DFT results

When the gas-phase DEA reaction SnCl₃(OCH₂CF₃) + e⁻ → SnCl₂(OCH₂CF₃)⁻ + Cl is calculated with PBE0-D3(BJ)//ωB97X-D3(BJ) (remark: not checked against measurements), the thermochemical threshold at 0 K is -0.61 eV.

We ran DFT-HSE06 on a C-for-O substitution in ordered Hf₀.₅Zr₀.₅O₂ (No. 7) (polar orthorhombic phase, Hf and Zr in alternate (001) planes, charge +1, spin 1/2, on the O site with 2 Hf and 2 Zr at a mean 2.19 Å, about C1 symmetry, nucleus: O with 2 Zr at 2.04 to 2.27 Å and 1 Hf at 2.08 Å, 2.57 Å from the atom with the most spin) (remark: this charge is never the stable one) and found that its isotropic part of the ¹⁷O hyperfine tensor is -19.4 MHz, its anisotropic ¹⁷O hyperfine coupling constant b (A∥ = a + 2b) is -6.13 MHz, its ¹⁷O quadrupole coupling constant is 1.76 MHz, its asymmetry parameter of the electric-field-gradient (EFG) tensor is 0.25, its spin density integrated over the atom's Voronoi cell is 0.041 electrons and its s-orbital spin population in the atom's PAW sphere is 0.002 electrons.

When an O atom (bonded to 3 In; to 3 In and 1 Zn without the defect; 3.21 Å from the defect) at interstitial H (charge +1; as a hydroxyl; nearest metals Zn at 2.5 Å, Zn at 2.7 Å, Ga at 2.8 Å, In at 2.8 Å and In at 2.9 Å) in amorphous 2:2:1 indium-gallium-zinc oxide is calculated with DFT-r2SCAN (remark: such values missed their lab check; a learned potential made the glass), the oxygen-17 quadrupolar coupling C_Q is 4.45 MHz and the EFG tensor asymmetry is 0.61.

We ran DFT-HSE06 on V_O containing one H in amorphous In_4Ga_1Zn_1O_x (average over 3 sites with 3 In around the site) (remark: a learned potential made the glass; not checked against measurements; in r2SCAN it would probably ionise first at some sites) and found that its lowest saddle-point energy relative to the metal-bound H state for a single hop to a hydroxyl, q = +1 is 1.14 eV.

We ran DFT-r2SCAN on a W-for-Ti substitution in tetragonal PTO (No. 99) (remark: the spin is unsure) and found that its number of unpaired electrons in the +2 charge state is 0.0 and its number of unpaired electrons in the +1 charge state is 1.

We ran ωB97M-V//ωB97X-D3(BJ) on gaseous MoF2(OH) (name: difluoro(hydroxo)molybdenum) and found that its ground-state multiplicity is 4.

We ran ωB97X-D3(BJ) on the reactant complex of the gas-phase protolysis MoO2Cl2 + CH3CH(CH3)OH → MoO2(CH3CH(CH3)O)Cl + HCl (calculated as a singlet) and found that its ΔS with respect to the free reactants at 298 K and 1 bar is -175.4 J/(mol K) and its Hirshfeld partial charge summed over the first reactant's atoms is -0.21 e.

We ran r2SCAN+rVV10 on SiCl₄ on a Ge(100)-(2×1) slab whose dimer atoms each carry one Cl (coverage 0.78 × 10¹⁴ cm⁻², molecular state) and found that its sum of the net atomic Bader charges over the adsorbate is 0.00 e and its E_vac(after adsorption) − E_vac(before adsorption) is 0.02 eV.